Computed values

r²SCAN run on bcc chromium finished: density = 6.65 g/cc, cohesive energy = 3.49 eV atom⁻¹, N(E_F) = 0.103 per eV per atom [experiment: density 7.1 g/cm³ (bcc), cohesive energy 4.1 eV per atom (sublimation energy)]
r²SCAN run on cubic zirconium trialuminide finished: density = 4.19 g/cc, energy above the convex hull of competing phases = 24 meV/atom, cohesive energy = 4.62 eV atom⁻¹, N(E_F) = 0.42 per eV per atom [experiment: ZrAl3 (tetragonal, I4/mmm): density 4.1 g/cm³]
r²SCAN run on Sm2Zr2O7 (Fd-3m) finished: density = 6.60 g/cc, energy above the convex hull of competing phases = 0 meV/atom [experiment: density 6490 kg/m³]
r²SCAN run on Y3C4 (P4/mnc) finished: density = 4.96 g/cc, energy above the convex hull of competing phases = -8 meV/atom, cohesive energy = 6.59 eV atom⁻¹, N(E_F) = 0.20 per eV per atom
r²SCAN+rVV10 run on Ga₆Se₇ (P2₁/m, #11) finished: density = 5.47 g/cc, energy above the convex hull of competing phases = 172 meV/atom, cohesive energy = 3.37 eV atom⁻¹
r²SCAN run on La₇TiNb₂₄O₇₂ (P1, #1) finished: density = 5.02 g/cc, energy above the convex hull of competing phases = 34 meV/atom, cohesive energy = 6.85 eV atom⁻¹, N(E_F) = 0.07 per eV per atom
rev-vdW-DF2 run on high-pressure monoclinic niobium trisulfide finished: density = 4.21 g/cc, energy above the convex hull of competing phases = -47 meV/atom, N(E_F) = 0.12 per eV per atom [experiment: NbS3 (distorted ZrSe3 type, P-1): density 4.143 g/cm³]
r²SCAN run on YCu₄Zn₈ (I4/mmm, #139) finished: density = 7.78 g/cc, energy above the convex hull of competing phases = 14 meV/atom, cohesive energy = 2.65 eV atom⁻¹, N(E_F) = 0.41 per eV per atom
r²SCAN+U run on NaFeAs₂O₇ (C2, #5) finished: density = 4.19 g/cc, energy above the convex hull of competing phases = -12 meV/atom
r²SCAN run on IrPt (R-3m, #166) finished: density = 21.84 g/cc, energy above the convex hull of competing phases = 93 meV/atom, cohesive energy = 6.31 eV atom⁻¹, N(E_F) = 1.23 per eV per atom
optB86b-vdW run on Sr₂Ir (P-3m1, #164) finished: density = 5.58 g/cc, energy above the convex hull of competing phases = 247 meV/atom, N(E_F) = 0.66 per eV per atom
r²SCAN+rVV10 run on half-Heusler YNiBi (F-43m) finished: density = 8.95 g/cc, energy above the convex hull of competing phases = -6 meV/atom, cohesive energy = 4.70 eV atom⁻¹